Computed values

* RuMoN2 (R-3m, no. 166), at 2 GPa: PET-OMat-S (machine-learned potential) mean atomic volume 9.8 Å^3/atom